Simulation summary

[PBEsol] molybdenum (Im-3m), Zn randomly substituted for Mo, defect-to-lattice-site ratio 6.0:100: typical spacing from one zinc atom to the closest other zinc atom = 3.19 Å, typical nearest-neighbor distance from Zn to Mo = 2.71 Å, typical spacing from one molybdenum atom to the closest other molybdenum atom = 2.67 Å